Computed values

formula & case & theory & remark & result \\
\hline
trivalent silicon defect (bonded to two Si and one O) capped with H near the (001) Si/HfO$_2$ interface & 0.6 Å into the Si from interface 2, the lower (001) face of Si against HfO2 & DFT-HSE06 & one site in one model; a lower structure may be missing; this method missed its lab check & passivation energy relative to H$_2$ molecules (negative if exothermic) with the Fermi level at Si midgap -1.31 eV \\
InGaZnO$_4$ (amorphous, quench rate = 270 K/ps) & In atom (with a share of the trapped electrons; neighbours O at 2.12, 2.15, 2.30 and 2.31 Å; nearest metal Zn at 2.66 Å; 1.88 Å from the defect) at an O vacancy holding one H (charge -1; as H on metal; the missing O was bonded to 2 In, 1 Ga and 1 Zn; nearest metals In at 1.9 Å, Ga at 1.9 Å, Zn at 2.0 Å, In at 2.7 Å and Ga at 3.6 Å) & HSE06 ΔSCF on r2SCAN geometries & not checked against measurements; a learned potential made the glass; it may ionize in a larger cell; metals trap two of the electrons, and in HSE06 such forms are almost never as stable as charge +1; without the cell's charged background, about 0.2 eV higher per unit of positive charge & In 3d BE shift vs. mean In BE of the defect-free film -0.84 eV \\
(-111) face of bare monoclinic HfO$_2$ & ordered monolayer of the carboxylic acid C11H5F17O2 (R-COOH → RCOO* + H*, R = 1H,1H,2H,2H-perfluorodecyl, H* on a surface anion) & rev-vdW-DF2 & not checked against measurements; a small difference, which magnifies errors & ΔE$_{rxn}$ per additional molecule for a coverage change from 2.29 to 3.44 nm⁻² (exothermic if negative) -2.4 eV \\
bare W(110) & Cl atom (bonded to 3 W of the surface; one of 3 alike) of reacted SiCl4 (split into ClSi (on W) and 3 × Cl (on W)), coverage 0.88 per nm² & r2SCAN ΔSCF on r2SCAN+rVV10 geometries & not checked against measurements; other products may be lower & Cl 2p3/2 core-level shift (CLS) from Cl bound to Si in gas-phase SiCl$_4$ after conversion to the vacuum scale by adding the adsorbate-free surface's work function -2.27 eV; Cl 2p3/2 initial-state shift vs. Si-bound Cl in SiCl$_4$(g), adsorbate-free surface work function added 1.06 eV; Cl 2p3/2 final-state shift (screening part only) vs. Si-bonded Cl in SiCl$_4$(g), after adding the adsorbate-free surface work function -3.33 eV \\
TiO$_2$ in the rutile structure & (110) film strained 25% of the way to the lattice of RuO2, space group Cmmm, the ideal rutile cell's axes a ≤ b & DFT (LDA) & not checked against measurements & lattice constant a 4.526 Å; cell length b 4.526 Å; lattice constant c 2.959 Å; V/Z 30.30 Å^3; maximum angular distortion of the unit cell from 90° 0.1 deg \\
interstitial H near the interface of h-BN on monolayer MoS2 & 3.6 Å into the h-BN from interface 2, bonded to 1 N at charge +1, bonded to 2 B at charge -1, Fermi level at the VBM of monolayer MoS2, against H2 molecules & HSE06+D3(BJ) & one site in one model; includes a wider rearrangement of the stack; not converged with the cell's size; not checked against measurements & formation energy (q = +1) -0.66 eV \\
amorphous In-Ga oxide (In:Ga = 1:1) & O atom (bonded to 2 Ga; 3.60 Å from the defect) at an O vacancy holding one H (charge +1; as H on metal; the missing O was bonded to 3 In; nearest metals In at 2.0 Å, In at 2.1 Å, In at 2.5 Å, Ga at 3.2 Å and In at 3.5 Å) & DFT-r2SCAN & not checked against measurements; a learned potential made the glass; without the cell's charged background, about 0.2 eV higher per unit of positive charge; with the core hole its sign may differ & initial-state contribution to the O 1s binding energy shift from the average over O atoms in the defect-free film -0.17 eV; initial-state contribution to the O 1s binding energy shift, referenced to the same atom with no defect present 0.13 eV \\
amorphous InGaZnO_x (In/Ga/Zn molar ratio 1/3/2) & Ga atom (bonded to 4 O; 3.63 Å from the defect) at interstitial H (charge -1; as a hydroxyl; nearest metals Zn at 2.4 Å, Zn at 2.5 Å, Ga at 2.5 Å, Zn at 2.8 Å and In at 3.1 Å) & LAK on r2SCAN geometries & such values missed their lab check; a learned potential made the glass; metals trap two of the electrons, and in HSE06 such forms are almost never as stable as charge +1; includes a lasting rearrangement of the glass & C_Q(⁷¹Ga) -21.4 MHz \\
silicon & Pt at a substitutional site adjacent to the H interstitial, charge 0, spin 1/2, about Cs symmetry, nucleus: Si with 3 Si at 2.33 to 2.38 Å, 1 H at 2.35 Å and 1 Pt at 2.37 Å, 2.37 Å from the atom with the most spin, mean of 2 alike & r2SCAN on HSE06 geometries & the isotropic part lacks core polarization & ²⁹Si isotropic hyperfine coupling constant -59.3 MHz; anisotropic ²⁹Si hyperfine constant b (A∥ = a + 2b) -18.8 MHz \\
the aqueous cleavage of the Ge-O bond of Ge(OH)3-OGe(OH)3 (a cluster model of GeO2) by NH3 & 3 further explicit waters, etchant at 1 mol/L, associative path & LC-ωPBE-D3(BJ)/SMD//B3LYP-D4 & this method missed its lab check & ΔG‡(25 °C, largest rise from reactants or any earlier minimum) 60.5 kJ mol⁻¹; log₁₀(k$_{TST}$/s⁻¹) per bond (25 °C, [etchant] = 1 M) 2.2 \\
m-zirconia & In atom occupying a Zr lattice site, net spin 1 μB at charge 0 and 0 μB at charge -1 & DFT-r2SCAN & the same atoms are lower as another defect; depends on the cell's size; the host also self-traps holes; such energies were too low in their lab check & vertical photoionization energy for hole emission from charge state 0 0.39 eV \\
pristine cobalt (0001) substrate & surface Co atom (bonded to 9 Co, and to C of the adsorbate; 0.1 Å above the adsorbate-free surface's top heavy atom; one of 6 alike) beside reacted AlMe3 (split into CH3Al (on Co) and 2 × CH3 (on Co)), coverage 1.19 per nm² & RPBE ΔSCF on r2SCAN+rVV10 geometries & its lab check passed, but had no case like this; its calibration, in a metal, may not carry over; other products may be lower; about the mean of a spin-split line & E$_B$(Co 2p3/2) (E$_F$ = 0, calibrated to one experimental line) 778.20 eV \\